Calculated properties

Ca2YCu9 [P63/mmc, no. 194] | r²SCAN | real permittivity ε′ at 633 nm -9.0 | imaginary relative permittivity (2nk) at 633 nm 9.5
NiTi3Sb2(PO4)6 [R3, no. 146] | r2SCAN+U shifted to the HSE06 gap | ordinary-ray index of refraction at a wavelength of 589 nm 1.58 | real part of the refractive index for E ∥ c at 589 nm 0.98